With r2SCAN, we obtain for Hf2Ta2C3 (C2/m, no. 12) a D(E_F) with spin-orbit interaction of 0.30 per eV per atom and a spin-orbit-corrected cohesive energy E_coh of 8.01 eV atom⁻¹.